Within r2SCAN+SOC, Rb2SrCd2Te4 (space group C2/m) is found to have a valence-band spin splitting of 0.00 meV, an α (VB spin splitting) of 0.00 eV Å, a conduction band spin-splitting energy of 0.00 meV and a conduction-band spin-splitting coefficient α of 0.00 eV Å. Within r2SCAN+SOC, C7H7NO5S (space group P-1) is found to have a valence-band spin splitting of 0.00 meV, an α (VB spin splitting) of 0.00 eV Å, a conduction band spin-splitting energy of 0.00 meV and a conduction-band spin-splitting coefficient α of 0.00 eV Å. Mg2Al2Se3S2 (space group P-3m1, no. 164) was studied in r2SCAN+SOC, where its valence-band spin splitting equals 0.00 meV, its α (VB spin splitting) equals 0.00 eV Å, its conduction band spin-splitting energy equals 0.00 meV and its conduction-band spin-splitting coefficient α equals 0.00 eV Å. elpasolite Rb2KInF6 was studied in r2SCAN+SOC, where its valence-band spin splitting equals 0.00 meV, its α (VB spin splitting) equals 0.00 eV Å, its conduction band spin-splitting energy equals 0.00 meV and its conduction-band spin-splitting coefficient α equals 0.00 eV Å. Within r2SCAN+SOC, TlBiCu2Cl6 (space group R-3) is found to have a valence-band spin splitting of 0.00 meV, an α (VB spin splitting) of 0.00 eV Å, a conduction band spin-splitting energy of 0.00 meV and a conduction-band spin-splitting coefficient α of 0.00 eV Å. C16H28Cl2Pt (space group P-1, no. 2) was studied in r2SCAN+SOC, where its valence-band spin splitting equals 0.00 meV, its α (VB spin splitting) equals 0.00 eV Å, its conduction band spin-splitting energy equals 0.00 meV and its conduction-band spin-splitting coefficient α equals 0.00 eV Å. K2CaThO4 (space group P2/m, no. 10) was studied in r2SCAN+SOC, where its valence-band spin splitting equals 0.00 meV, its α (VB spin splitting) equals 0.00 eV Å, its conduction band spin-splitting energy equals 0.00 meV and its conduction-band spin-splitting coefficient α equals 0.00 eV Å. Within r2SCAN+SOC, CsTl2SeF (space group P21/m) is found to have a valence-band spin splitting of 0.00 meV, an α (VB spin splitting) of 0.00 eV Å, a conduction band spin-splitting energy of 0.00 meV and a conduction-band spin-splitting coefficient α of 0.00 eV Å.